First-principles data

When the reaction O-Si(SiCl3)Cl2* + glycol → O-Si(SiCl3)Cl(OCH2CH2OH)* + HCl (co-reactant's ligand exchange; following O-H* + Si2Cl6 → O-Si(SiCl3)Cl2* + HCl; the grafted Si is bonded to one O of the surface; SiCl3 = trichlorosilyl) on α-cristobalite SiO2(101) with 4.9 single silanols per nm² (1.63 nm² cell) is calculated with transition-state theory on r²SCAN+rVV10 (remark: this method missed its lab check on barriers; a higher saddle may lie on the way), the log10 of the first-order rate constant in s⁻¹ for barrier crossing from the adsorbed state at 400 °C is 8.6.
We ran transition-state theory on HSE06-D3(BJ)//r²SCAN+rVV10 on the etch step (*N)2(*NH)Si(OCH3) + HF(g) → (*N)2SiF(OCH3)···*NH2 (HF adding across the Si-N back bond (to *NH)) on (0001) face of beta-Si<sub>3</sub>N<sub>4</sub> carrying 6.0 NH<sub>2</sub> and 6.0 NH groups per square nanometer (1.50 nm² cell) (remark: r2SCAN+rVV10 missed its lab check on barriers) and found that its base-10 logarithm of the first-order rate constant in s⁻¹ for reaction of the adsorbed reactant at 25 °C is -14.8, its base-10 logarithm of the first-order rate constant in s⁻¹ for reaction of the adsorbed reactant at 250 °C is -3.1 and its base-10 logarithm of the first-order rate constant in s⁻¹ for reaction of the adsorbed reactant at 600 °C is 3.1.
We ran transition-state theory on rev-vdW-DF2//r²SCAN+rVV10 on the reaction WF5* → WF4* + F* (further dissociation; following WF6 → WF5* + F*; the grafted W is bonded to one Ge of the surface) on unpassivated Ge(100) p(2×2) surface with buckled dimers (1.28 nm² cell) (remark: not checked against measurements) and found that its log10 of the rate coefficient for crossing the barrier, in s⁻¹, at 100 °C is 5.6, its log10 of the rate coefficient for crossing the barrier, in s⁻¹, at 200 °C is 7.0, its log10 of the rate coefficient for crossing the barrier, in s⁻¹, at 300 °C is 8.0 and its log10 of the rate coefficient for crossing the barrier, in s⁻¹, at 400 °C is 8.7.
We ran transition-state theory on HSE06-D3(BJ)//r²SCAN+rVV10 with a ωB97M-V cluster correction on the reaction GeH3SiH3(g) → GeH3* + SiH3* (dissociative adsorption) at the two atoms of one dimer (bare Si and bare Si) on silicon (001)-2x1 passivated with hydrogen except at the sites involved (2.36 nm² cell) (remark: r2SCAN+rVV10 missed its lab check on barriers; a lower path may exist) and found that its log10 of the first-order rate constant in s⁻¹ for barrier crossing from the adsorbed state at 800 °C is 7.4 and its log10 of the first-order rate constant in s⁻¹ for barrier crossing from the adsorbed state at 1000 °C is 8.2.